First-principles data

* Al3V3O8 in R-3m: r2SCAN volume 9.7 Å³/atom
* Mg2ZnO3 in P-3m1: HSE06 calculated least direct gap 5.14 eV
* (010)-oriented NaCrTiO4 surface in P21/c: r2SCAN ionization potential 4.74 eV
* Pd12ZnSb3 in P4/mmm: r2SCAN magnetic moment 0.00 μB/atom
* (10-12)-oriented NaIrS2 surface in P-3m1: r2SCAN surface energy 0.79 J/m2
* GdSb17As6TeS35 in P1: HSE06, on the structure from r2SCAN+rVV10, of the electrons alone, at long wavelengths refractive index in HSE06 3.109, birefringence in HSE06 0.714
* Sc3HfN4 in Pm-3m, dilute O solute: r2SCAN heat of solution of O on N's site -6.56 eV, heat of solution of O on N's site at saturation -0.33 eV, change of volume by one atom of O on N's site -0.5 Å³
* Ta3Co16 in R3: r2SCAN magnetic moment 1.22 μB/atom
* (0001)-oriented Zr4Be2Si2C7 surface in P-3m1: r2SCAN surface energy 1.72 J/m2
* CeSn3O8 in P2/c: r2SCAN shear modulus 77 GPa, Young's modulus 199 GPa
* Ra2MgH2S2 in P-4m2: HSE06 volume 24.0 Å³/atom
* Rb2GeBr4 in P21/m: r2SCAN magnetic moment 0.00 μB/atom
* YInSe3 in R3m: vdW-DF3-opt2 magnetic moment 0.00 μB/atom
* In15IrV15AsO64 in P1: r2SCAN with spin-orbit coupling band gap with spin-orbit coupling in r2SCAN 0.77 eV
* (110)-oriented Cs2KYH6 surface in Fm-3m: r2SCAN ionization potential 4.77 eV
* Sc8RhTi31N40 in P4/m: r2SCAN bulk modulus 274 GPa
* Cu11As in P-3m1: r2SCAN density 9.04 g/cm³, energy above competing phases 28 meV/atom, cohesive energy 3.78 eV/atom, states at Fermi level 0.33 per eV per atom
* Sc2Sn3Cl12 in Pm: r2SCAN+rVV10 magnetic moment 0.00 μB/atom
* ordered CdTe0.5Se0.5 in P-4m2: HSE06+D3 magnetic moment 0.00 μB/atom
* SrAl2ThO6 in P4/mmm, (101) surface: r2SCAN surface energy 1.72 J/m2
* Ba2Y2Si2O9 in P21/c: r2SCAN0 calculated band gap 7.29 eV
* WO2 in Pbcn: r2SCAN shear modulus 132 GPa, Young's modulus 343 GPa
* AuIn2S3Cl in R-3m: r2SCAN+rVV10 magnetic moment 0.00 μB/atom
* RbLiO in Cmce: DD-RSH-CAM calculated band gap by DD-RSH-CAM 5.53 eV